Computed values

Formula  Symmetry  Case  Theory  Minimum Y–O interatomic distance in charge state +1 [Å]  Distance of the Y atom from the lattice site, charge +1 [Å]  Minimum Y–O interatomic distance in charge state 0 [Å]  Distance of the Y atom from the lattice site, charge 0 [Å]
magnesium aluminium oxide spinel  Fd3̄m  Y_Al  r2SCAN  2.13  0.02  2.18  0.00